First-principles data

formula  symmetry  case  theory  remark  result
Mn₅As  Cmmm  -  PBEsol  doubtful  min. optical phonon freq. at Γ (imag. as negative) 152.1 cm⁻¹
SnCd₂GeN₄  I4̄  in the Zn₂SnGeN₄ lattice  PET-MAD-S 1.6 (machine-learned potential)  -  min. optical phonon freq. at Γ (imag. as negative) 87.43 cm⁻¹
CaGe₄O₉  C2  -  rigid-ion Morse (force field)  -  min. optical phonon freq. at Γ (imag. as negative) 79.62 cm⁻¹
Ga₄NP₂Sb  Pmm2  -  PBEsol  -  min. optical phonon freq. at Γ (imag. as negative) 50.60 cm⁻¹
Mg2HgZnTe4  Pmm2  -  PET-OMAD-S (machine-learned potential)  -  min. optical phonon freq. at Γ (imag. as negative) 19.17 cm⁻¹
Mg₅S₄Te  I4̄m2  +1% biaxial strain parallel to (001)  PBEsol  -  min. optical phonon freq. at Γ (imag. as negative) 49.26 cm⁻¹; relative permittivity εr (electronic contribution, averaged over directions) 4.551; static refractive index n(0) averaged over directions 2.133; refractive index difference ne − no -0.004
CuAgHgSnS4  I-4  -  PET-MAD-S 1.6 (machine-learned potential)  -  min. optical phonon freq. at Γ (imag. as negative) 30.88 cm⁻¹
GaInSe₂  P3m1  strained +4.5% in shear between [112̄0] and [0001]  rVV10  -  min. optical phonon freq. at Γ (imag. as negative) 14.88 cm⁻¹
TiPd2Sn  P4/mmm  -  PET-OMAD-S (machine-learned potential)  -  min. optical phonon freq. at Γ (imag. as negative) 97.98 cm⁻¹
InScLa₂O₆  R3̄  in the La₂AlInO₆ lattice  SevenNet-0+D3(BJ) (machine-learned potential)  -  min. optical phonon freq. at Γ (imag. as negative) -79.15 cm⁻¹
Ga₆P₂AsSb₃  P3m1  ε_[0001] = +1.2%, uniaxial  PBEsol  -  min. optical phonon freq. at Γ (imag. as negative) 32.52 cm⁻¹
NiPt₂Ti  P4/mmm  -  SevenNet-l3i5 (machine-learned potential)  -  min. optical phonon freq. at Γ (imag. as negative) 55.58 cm⁻¹